With DFT-r2SCAN, we obtain for a (0001)-oriented La6WO12 surface in R-3, no. 148 (top layer 3 O, then 3 O and 3 La) an outer atoms move out from slab middle (O) of -0.16 Å.